- C2H6Hg (P21/c): optB88-vdW (remark: doubtful: it includes the strain energy of another functional's geometry) formation energy 0.0 eV/atom
- Ru3CoAl4 (Cmmm): PET-OMat-S (machine-learned potential) formation energy -0.6 eV/atom
- CuPt2AgAl4 (Pmmm): mBEEF (remark: doubtful: it includes the strain energy of another functional's geometry) formation energy -0.7 eV/atom
- TlPbIBr2 (Cmc21): DFT-LDA (remark: doubtful: it includes the strain energy of another functional's geometry) formation energy -1.0 eV/atom